Formula; Space group; System; Functional; Remark; Result; experiment
ThCuPO; P4/nmm, #129; (1 0 0) surface, film thickness 5.8 Å; DFT (r2SCAN); -; surface energy 1.65 J/m²; -
YTaGe; P4/nmm, #129; (1 0 0) surface, film thickness 4.0 Å; DFT (PBEsol); -; computed band gap 0.00 eV; -
Sc3Au2Ga4; C2/m, #12; Si replacing Ga (Si_Ga) (next to 1 Au and 2 Ga), 1 in every 16 substituted; r²SCAN+rVV10; -; density of states within about 0.4 eV of the Fermi level 0.429 states/eV per atom; -
SrCuSn2; -; thin (001)-oriented layer, approx. thickness 9 Å, Al instead of the outermost Sn; hybrid DFT (HSE06); -; computed band gap 0.00 eV; -
La8Al2Ge; C2/m, #12; -; DFT (r2SCAN); -; density of states within about 0.4 eV of the Fermi level 0.988 states/eV per atom; -
NbSiSb; P4/nmm, #129; -; DFT (r2SCAN); -; volume 18.3 Å³ per atom; -
ZrTiAs2; R3m, #160; -; DFT (r2SCAN); -; density of states within about 0.4 eV of the Fermi level 0.381 states/eV per atom; -
HfTa2TiSi2; Pmc21, #26; -; DFT (r2SCAN); -; "density of states within about 0.4 eV of the Fermi level 0.525 states/eV per atom; shear modulus (Hill average) 132.0 GPa; Young's modulus (Hill average) 319.9 GPa; energy of mixing from TaTiSi and HfTaSi in the P4/mbm structure 3.391 meV/atom; Poisson's ratio (Hill average) 0.212; longitudinal speed of sound in a polycrystal 5.761 km/s"; -
AcZnPO; P4/nmm, #129; (1 0 0) surface, film thickness 18.3 Å; HISS; -; computed smallest direct gap 1.918 eV; -
ScWF6; Fm-3m, #225; neutral Li interstitial defect (Li_i), supercell size: 32 atoms; DFT (r2SCAN); -; density of states within about 0.4 eV of the Fermi level 0.909 states/eV per atom; -
Rb2NaAlH6; Fm-3m, #225; -; SCAN0; -; "computed widest gap near the Fermi level 4.332 eV; computed gap between filled and empty levels 4.332 eV"; -
Cu2SnP2; P-3m1; (10-11) surface, 8.8 Å film; DFT (PBEsol); -; work function 4.52 eV; -
Ge5Si7; Pm, #6; C replacing Ge (C_Ge) (site 1 of 5), 1 in every 10 substituted; hybrid DFT (HSE06); doubtful: it includes the strain energy of another functional's geometry; substitution energy 1.51 eV; -
Sr2AuZn3; Fmmm, #69; neutral Sr interstitial (Sr_i), pure-element reservoirs, 36-atom supercell; DFT (PBEsol); -; formation energy 2.01 eV; -
SnGe3; R-3m, #166; -; hybrid DFT (HSE06); -; density of states within about 0.4 eV of the Fermi level 0.042 states/eV per atom; -
Sr2MgBi2; Cmc21; -; PET-MAD-S 1.6 (machine-learned potential); -; "shear modulus (Hill average) 17.90 GPa; Young's modulus (Hill average) 43.87 GPa; Poisson's ratio (Hill average) 0.226; longitudinal speed of sound in a polycrystal 2.984 km/s; transverse speed of sound in a polycrystal 1.776 km/s; elastic Debye temperature 177.1 K"; -
Co2Pt2Ni3; C2/m, #12; (1 0 0) surface, film thickness 12.0 Å; BEEF-vdW; -; magnetic moment 0.93 μB per atom; -
MgZn2HgSSe3; Pm, #6; -; DFT (PBEsol); -; "mean distance from Mg to its 4 nearest neighbours 2.544 Å; mean distance from Zn to its 4 nearest neighbours 2.427 Å"; -
YAlCO; R-3m; (11-20) surface, 3.4 Å film; r²SCAN+D3(BJ)-ATM; -; electron affinity 1.96 eV; -
ScAlN2; Pmc21, #26; Ge replacing Al (Ge_Al), 1 in every 8 substituted; hybrid DFT (HSE06); doubtful; "net spin moment of the cell 0.000 μB; largest spin moment on one atom 0.000 μB"; -
SrHg3; P63/mmc, #194; -; PBEsol+D3; -; density of states within about 0.4 eV of the Fermi level 0.485 states/eV per atom; -
Nb3In; Pm-3n; -; DFT-LDA; -; density of states within about 0.4 eV of the Fermi level 1.353 states/eV per atom; -
Zn2GeO4; I41/amd, #141; B replacing Ge (B_Ge), 1 in every 4 substituted; DFT (PBEsol); doubtful: the moment doesn't fit the electron count, so bands are partly filled on this k-mesh; "computed widest gap near the Fermi level 1.460 eV; computed gap between filled and empty levels 0.000 eV"; undoped Zn2GeO4 (R-3): band gap = 4.68 eV
Ir2BiO6; P-31m; (11-20) surface, 10.6 Å film; hybrid DFT (HSE06); not the ground state; ionization energy 6.01 eV; -
MoSi2-type Au2Al; I4/mmm; (100) surface, 10.0 Å film; HISS; -; computed band gap 0.00 eV; bulk Au2Al (phase not stated): band gap = 0 eV (metallic, no gap)
Cu2Al; P-3m1, #164; (10-10) surface, film thickness 10.7 Å; PET-OMAD-S (machine-learned potential); -; surface energy 1.61 J/m²; -
VH4O2I2; C2/m, #12; -; MS-B86bl; -; magnetic moment 0.33 μB per atom; -
W3Ru3Pt2; Pmmm, #47; neutral Ru-on-W antisite defect (Ru_W) (next to 4 Pt, 4 Ru and 4 W), pure-element reservoirs, 32-atom supercell; DFT (PBEsol); -; formation energy 0.00 eV; -
Ta4B7P; P6/mmm, #191; dopants far apart; PET-OMat-S (machine-learned potential); -; interaction energy of the pair (negative for attraction) -0.625 eV; -
YHf2N3; -; thin (11-20)-oriented layer, slab thickness of about 10 Å, surface indexed in the ordered cell; DFT (r2SCAN); -; density of states within about 0.2 eV of the Fermi level 0.345 states/eV per atom; -
BaCaSn; Pnma, #62; (0 0 1) surface, film thickness 19.1 Å; hybrid DFT (HSE06); -; computed band gap 0.65 eV; -
TiSTe; P2/m, #10; Se replacing Te (Se_Te), 1 in every 8 substituted; rVV10; -; density of states within about 0.4 eV of the Fermi level 0.453 states/eV per atom; -